Simulation summary

formula & symmetry & case & functional & formation energy [eV] \\
\hline
ordered GaSe0.75S0.25 & P3m1 & neutral interstitial Li atom, 32-site supercell, all Δμ = 0 relative to the elemental phases & PBE+D3(BJ) & -0.35 \\